[r2SCAN] amorphous mixed oxide of indium, gallium and zinc in the atomic proportions 2:1:1, O atom (bonded to 3 In; 2.72 Å from the defect) at an O vacancy (charge +2; the missing O was bonded to 4 In; nearest metals In at 2.1 Å, In at 2.5 Å, In at 2.6 Å, In at 2.7 Å and Zn at 3.6 Å) (remark: not checked against measurements; a learned potential made the glass; without the cell's charged background, about 0.2 eV higher per unit of positive charge; with the core hole its sign may differ): initial-state O 1s core-level binding energy shift relative to the O average in the defect-free film = 0.17 eV, O 1s binding energy shift without final-state effects, relative to the same atom in the absence of the defect = 0.53 eV
[B2GP-PLYP-D3(BJ)//ωB97X-D3(BJ)] gas-phase dissociative electron attachment e⁻ + AcOEt → OAc + C2H5⁻, parent molecule: ethyl acetate (remark: not checked against measurements): minimum energy thermochemically required for the reaction at 0 K = 4.01 eV
[rev-vdW-DF2] Ti(HBr)(NH) adsorbed on N/Ti-terminated TiN(100): nearest surface N distance from adsorbate Ti = 1.94 Å, shortest adsorbate-surface Ti-Ti bond length = 2.83 Å, nearest surface Ti distance from adsorbate N = 2.06 Å, adsorbate Ti–Br bond length = 2.52 Å, adsorbate Br–H bond length = 1.60 Å, adsorbate Ti–N bond length = 1.81 Å
[r2SCAN] ZnO (zinc oxide), C(O) defect, neutral, 2 unpaired electrons: on-site IFC of C (softest axis) = 8.1 eV/Å², intermediate principal value of the onsite force-constant tensor Φii of the carbon atom = 8.6 eV/Å², on-site force constant of C along the stiffest direction = 14.5 eV/Å²
[r2SCAN+rVV10//rev-vdW-DF2] WI3 on Si-terminated tetragonal WSi2(112) (remark: the same calculation in rev-vdW-DF2 missed its lab check on binding energies): adsorption Gibbs free energy ΔG_ads(T, p) at T = 200 °C and p = 10 Pa, harmonic approximation = -4.60 eV, adsorption Gibbs free energy ΔG_ads(T, p) at T = 300 °C and p = 10 Pa, harmonic approximation = -4.30 eV, adsorption Gibbs free energy ΔG_ads(T, p) at T = 400 °C and p = 10 Pa, harmonic approximation = -4.00 eV
[r2SCAN ΔSCF on r2SCAN+rVV10 geometries] bare rutile TiO2(110), surface O atom (bonded to 2 Ti, and to Hf of the adsorbate; level with the adsorbate-free surface's top heavy atom; one of 2 alike) beside the adsorbed product of the step HfCl4 → HfCl3* + Cl*, coverage 0.87 per nm² (remark: its lab check passed, but had no case like this; the product may have lower forms): O 1s core-level binding energy (CLBE, from the surface's pre-adsorption vacuum level, aligned to one measured peak) = 535.94 eV, XPS chemical shift of O 1s from the substrate component = -0.12 eV, initial-state O 1s chemical shift referenced to the substrate signal = -0.35 eV, O 1s final-state shift vs. the substrate line = 0.23 eV
[ωB97M-V/SMD//B3LYP-D4 with no outer waters] aqueous [Zn(C2H4N4)(H2O)5]²⁺, octahedral, singlet, ligand bound by 1 ring N, protonated at ring N; ligand, in any protonation state: 3-amino-1,2,4-triazole: HOMO energy = -9.136 eV, LUMO energy (may be a diffuse state) = 0.326 eV, Gibbs energy of solvation in a continuum solvent = -882.2 kJ/mol, dipole moment (origin at the center of mass) = 14.51 D
[CCSD(T)//PBE0-D3(BJ)] the gas-phase reaction Mo(OMe)6 + NH3 → Mo(NH2)(OMe)5 + MeOH (remark: not checked against measurements; the barrier from the reactants' complex may be much higher): ΔH^‡ at 298 K for one step, referenced to isolated reactants = 76.8 kJ/mol